Calculated properties

We ran r2SCAN on LaPd₄As₂ [P4₂/mnm, no. 136] and found that its number of electrons in occupied 5d states per La atom is 2.1, its occupied La 5d band center relative to the Fermi level is -3.00 eV, its number of electrons in occupied 4f states per La atom is 0.2, its occupied La 4f band center relative to the Fermi level is -2.02 eV, its number of electrons in occupied 4d states per Pd atom is 9.3 and its occupied Pd 4d band center relative to the Fermi level is -3.09 eV.
When VMn2Fe [F-43m] is calculated with r2SCAN, the number of electrons in occupied 3d states per V atom is 3.9, the occupied V 3d band center relative to the Fermi level is -2.17 eV, the number of electrons in occupied 3d states per Mn atom is 5.7, the occupied Mn 3d band center relative to the Fermi level is -2.60 eV, the number of electrons in occupied 3d states per Fe atom is 6.7 and the occupied Fe 3d band center relative to the Fermi level is -2.77 eV.
We ran r²SCAN+rVV10 on NaZn₂GaSe₄ [I4̄2m, no. 121] and found that its number of electrons in occupied 3d states per Zn atom is 10, its occupied Zn 3d band center relative to the valence band maximum is -6.26 eV, its number of electrons in occupied 4s states per Ga atom is 1.0, its occupied Ga 4s band center relative to the valence band maximum is -7.21 eV, its number of electrons in occupied 4p states per Ga atom is 1.7 and its number of electrons in occupied 4p states per Se atom is 4.9.
When BaCu3Zn2 [Cmcm] is calculated with r2SCAN, the number of electrons in occupied 5p states per Ba atom is 6.0, the occupied Ba 5p band center relative to the Fermi level is -13.82 eV, the number of electrons in occupied 3d states per Cu atom is 9.8, the occupied Cu 3d band center relative to the Fermi level is -3.06 eV, the number of electrons in occupied 3d states per Zn atom is 10 and the occupied Zn 3d band center relative to the Fermi level is -7.48 eV.
We ran r²SCAN+rVV10 on C7H13EuN2O12 [P-1] and found that its number of electrons in occupied 4f states per Eu atom is 6.1, its occupied Eu 4f band center relative to the valence band maximum is -1.03 eV, its number of electrons in occupied 2p states per C atom is 2.1, its occupied C 2p band center relative to the valence band maximum is -5.58 eV, its number of electrons in occupied 2p states per O atom is 4.8 and its occupied O 2p band center relative to the valence band maximum is -3.35 eV.
When C₁₆H₁₂Br₂CuN₄ [P1̄, no. 2] is calculated with r²SCAN+rVV10, the number of electrons in occupied 3d states per Cu atom is 9.3, the occupied Cu 3d band center relative to the valence band maximum is -2.55 eV, the number of electrons in occupied 2p states per C atom is 2.7, the occupied C 2p band center relative to the valence band maximum is -5.48 eV, the number of electrons in occupied 2p states per N atom is 3.3 and the occupied N 2p band center relative to the valence band maximum is -5.65 eV.
We ran r2SCAN on La₂PtCu₃ [Fmmm, no. 69] and found that its number of electrons in occupied 3d states per Cu atom is 9.7 and its occupied Cu 3d band center relative to the Fermi level is -3.09 eV.
When Ti₆AlGe₃ [Cmcm, no. 63] is calculated with r2SCAN, the number of electrons in occupied 3d states per Ti atom is 3.0, the occupied Ti 3d band center relative to the Fermi level is -1.45 eV, the number of electrons in occupied 3p states per Al atom is 2.5, the occupied Al 3p band center relative to the Fermi level is -2.56 eV, the number of electrons in occupied 4s states per Ge atom is 1.3 and the occupied Ge 4s band center relative to the Fermi level is -9.25 eV.
When Zr₆AlSn [P6̄m2, no. 187] is calculated with r2SCAN, the number of electrons in occupied 4d states per Zr atom is 3.1, the occupied Zr 4d band center relative to the Fermi level is -1.58 eV, the number of electrons in occupied 3p states per Al atom is 2.4, the occupied Al 3p band center relative to the Fermi level is -2.31 eV, the number of electrons in occupied 5s states per Sn atom is 1.3 and the occupied Sn 5s band center relative to the Fermi level is -8.31 eV.
We ran r2SCAN on GdCuTeS [P21/c] and found that its number of electrons in occupied 5d states per Gd atom is 1.9, its number of electrons in occupied 4f states per Gd atom is 7.1, its occupied Gd 4f band center relative to the valence band maximum is -5.73 eV, its number of electrons in occupied 3d states per Cu atom is 9.8, its occupied Cu 3d band center relative to the valence band maximum is -2.56 eV and its number of electrons in occupied 5s states per Te atom is 1.7.
When ScAg2Ga2 [R-3m] is calculated with r2SCAN, the number of electrons in occupied 4p states per Ga atom is 2.4 and the occupied Ga 4p band center relative to the Fermi level is -3.08 eV.
We ran r2SCAN on Sr₂Cu₃AlGe₄ [P4̄m2, no. 115] and found that its number of electrons in occupied 4p states per Ge atom is 3.4 and its occupied Ge 4p band center relative to the Fermi level is -2.89 eV.
We ran r²SCAN+rVV10 on SrAs₃ [C2/m, no. 12] and found that its number of electrons in occupied 4s states per As atom is 1.7, its occupied As 4s band center relative to the valence band maximum is -10.98 eV, its number of electrons in occupied 4p states per As atom is 3.7 and its occupied As 4p band center relative to the valence band maximum is -3.23 eV.
We ran r²SCAN+rVV10 on K₂Pd₂UTe₄ [C2/m, no. 12] and found that its number of electrons in occupied 3p states per K atom is 6.0, its occupied K 3p band center relative to the Fermi level is -14.50 eV, its number of electrons in occupied 4d states per Pd atom is 9.4, its occupied Pd 4d band center relative to the Fermi level is -2.57 eV, its number of electrons in occupied 6d states per U atom is 2.7 and its number of electrons in occupied 5f states per U atom is 3.0.
We ran r2SCAN on CaBiO₂At [I4mm, no. 107] and found that its number of electrons in occupied 6p states per At atom is 5.6 and its occupied At 6p band center relative to the valence band maximum is -1.64 eV.
We ran r2SCAN on Zr₆B₂CS₃ [C2/m, no. 12] and found that its number of electrons in occupied 4d states per Zr atom is 2.9, its occupied Zr 4d band center relative to the Fermi level is -3.24 eV, its number of electrons in occupied 2p states per B atom is 2.6, its occupied B 2p band center relative to the Fermi level is -2.17 eV, its number of electrons in occupied 2p states per C atom is 3.3 and its occupied C 2p band center relative to the Fermi level is -3.33 eV.
When Th3P4-type Nd₃Se₄ is calculated with r²SCAN+rVV10, the number of electrons in occupied 5d states per Nd atom is 2.0, the number of electrons in occupied 4p states per Se atom is 4.6 and the occupied Se 4p band center relative to the Fermi level is -4.55 eV.
When C₉H₉N₅O₃ [Cc, no. 9] is calculated with r²SCAN+rVV10, the number of electrons in occupied 2p states per C atom is 2.7, the occupied C 2p band center relative to the valence band maximum is -4.74 eV, the number of electrons in occupied 1s states per H atom is 0.6, the occupied H 1s band center relative to the valence band maximum is -6.03 eV, the number of electrons in occupied 2p states per O atom is 4.5 and the occupied O 2p band center relative to the valence band maximum is -3.36 eV.
We ran r2SCAN on Ni3RhZn [P21/m] and found that its number of electrons in occupied 3d states per Ni atom is 8.8, its occupied Ni 3d band center relative to the Fermi level is -2.01 eV, its number of electrons in occupied 4d states per Rh atom is 8.5, its occupied Rh 4d band center relative to the Fermi level is -2.88 eV, its number of electrons in occupied 3d states per Zn atom is 10 and its occupied Zn 3d band center relative to the Fermi level is -7.30 eV.
We ran r²SCAN+rVV10 on Rb3AuTe2 [R-3c] and found that its number of electrons in occupied 5p states per Te atom is 5.1 and its occupied Te 5p band center relative to the valence band maximum is -0.85 eV.
We ran r²SCAN+U on CoFe(PO4)F [Cc] and found that its number of electrons in occupied 3d states per Co atom is 7.2, its occupied Co 3d band center relative to the valence band maximum is -3.44 eV, its number of electrons in occupied 3d states per Fe atom is 6.2, its occupied Fe 3d band center relative to the valence band maximum is -3.28 eV, its number of electrons in occupied 3p states per P atom is 1.0 and its occupied P 3p band center relative to the valence band maximum is -6.93 eV.
We ran r2SCAN on SrMg₂Zn₂Ga₂ [R3̄m, no. 166] and found that its number of electrons in occupied 3d states per Zn atom is 10, its occupied Zn 3d band center relative to the Fermi level is -7.64 eV, its number of electrons in occupied 4s states per Ga atom is 1.6, its occupied Ga 4s band center relative to the Fermi level is -6.58 eV, its number of electrons in occupied 4p states per Ga atom is 3.8 and its occupied Ga 4p band center relative to the Fermi level is -2.31 eV.
When SrPdZn₃ [Cmcm, no. 63] is calculated with r2SCAN, the number of electrons in occupied 4d states per Pd atom is 9.7, the occupied Pd 4d band center relative to the Fermi level is -3.08 eV, the number of electrons in occupied 3d states per Zn atom is 10 and the occupied Zn 3d band center relative to the Fermi level is -7.43 eV.
When D019 Fe₃Ga is calculated with r2SCAN, the number of electrons in occupied 3d states per Fe atom is 6.8, the occupied Fe 3d band center relative to the Fermi level is -2.58 eV, the number of electrons in occupied 4s states per Ga atom is 1.3, the occupied Ga 4s band center relative to the Fermi level is -7.49 eV, the number of electrons in occupied 4p states per Ga atom is 2.8 and the occupied Ga 4p band center relative to the Fermi level is -3.77 eV.